{"compound": "Ge", "system": "substitutional Cd impurity, at the measured lattice, charge -2", "method": "r²SCAN", "Bader charge of Ge (mean over 4 atoms 2.5 Å from the defect's centre) [e]": -0.07, "Bader charge of Ge (mean over 12 atoms 4.0 Å from the defect's centre) [e]": 0.00}
{"compound": "bare Si0.5Ge0.5(100), with buckled dimers (p(2×2))", "system": "surface Ge atom (bonded to Si and 2 Ge; level with the surface's top heavy atom)", "method": "r²SCAN on r²SCAN+rVV10 geometries", "remark": "one random arrangement of the alloy", "Bader charge of Ge (ground state) [e]": 0.06, "Bader charge of Ge (with the core hole, counting its charge) [e]": -0.19}